PBEsol gives the band of the O-H stretch of OH bonded to Si (one mode per cell) at the reacting site after the step In-O-H* + HfCl4 → In-O-HfCl3* + HCl (earlier: InMe3 binds at O-H and loses Me as CH4, then H2O replaces the grafted group's Me with OH, releasing CH4 (twice)) on α-cristobalite SiO₂(101) with a single-silanol density of 4.9 nm⁻² (1.6 nm² cell) (remark: another conformer than in r2SCAN+rVV10; the product may have lower forms) an average length of the bonds undergoing the stretching vibration of 0.974 Å. r2SCAN with HSE06 band edges gives S on O's site in alpha-Al2O3 [R-3c] (in the growth that favours it most, with chemical potentials relative to the elements of 0 eV for S and -3.44 eV for O) (remark: an unsure finite-size correction; not checked against measurements) an E_form at the VBM (q = +6) of -5.68 eV, an E_form at the VBM (q = +5) of -5.78 eV and an E_form at the VBM (q = +4) of -4.54 eV.